We ran HSE06 on wurtzite-derived Zn3MoN4 and found that its calculated band gap is 3.29 eV.